crystal & symmetry & theory & remark & mean Fermi velocity [10⁵ m/s] \\
\hline
AlCdInSc & Pmmm, no. 47 & LDA & doubtful & 7.217 \\